RaOs2O6 (No. 2) | r2SCAN meta-GGA | energy above competing phases: -37 meV/atom
Mg5Fe3H20 (I-4) | r2SCAN meta-GGA | scattering efficiency of the strongest Raman line above 50 cm⁻¹: 581.4 10⁻⁹ per cm and steradian | scattering efficiency of all the Raman lines above 50 cm⁻¹, longitudinal ones aside: 2695.2 10⁻⁹ per cm and steradian | share of the strongest Raman line in the spectrum's area: 22 % | highest vibration at Γ, without the longitudinal shift: 2146 cm⁻¹
half-Heusler LiMgBi (No. 216) | AFQMC on cohesion (with the RPA's size correction) | cohesive energy by AFQMC: 2.52 eV per atom | share of the cohesive energy that comes from correlation: 47 %
Ca3MoO5 (No. 14) | r2SCAN meta-GGA | volume: 13 Å³ per atom
Ca3LaNiTi2N6 (I4mm) | r2SCAN meta-GGA (remark: the magnetic order is undecided) | largest atomic moment: 0.68 μB | magnetisation: 0.06 T | size of the spin polarisation at Fermi level: 95 % | lead of parallel spins over the best other order: 0.0 meV per magnetic atom
chalcopyrite AgInS2 (I-42d) | HSE06 hybrid DFT | calculated least direct gap: 1.48 eV; vs experiment: band gap 1.9 eV (chalcopyrite, direct, at unspecified low temperature, electroreflectance)
Hf3Co4Ru2Sn3 (No. 139) | r2SCAN meta-GGA | largest atomic moment: 1.27 μB | magnetisation: 0.25 T | size of the spin polarisation at Fermi level: 98 % | lead of parallel spins over the best other order: 14 meV per magnetic atom
ZnNiSb2O5 (P1) | r2SCAN+U+rVV10 | volume: 14 Å³ per atom
W2MoO7 (No. 4) | r2SCAN+U+rVV10 | density: 8.15 g/cm³ | energy above competing phases: 37 meV/atom | states at Fermi level: 0.07 per eV per atom
ScVAsSe2 (P2/m) | r2SCAN+rVV10 | volume: 21 Å³ per atom
Cu2MgO4 (Fd-3m) | HSE06 hybrid DFT | calculated band gap: 2.1 eV
SrCrSnAs2 (Pbcm) | r2SCAN meta-GGA (remark: the magnetic order is undecided) | largest atomic moment: 3.06 μB | magnetisation: 0.29 T | size of the spin polarisation at Fermi level: 43 % | lead of parallel spins over the best other order: 0.0 meV per magnetic atom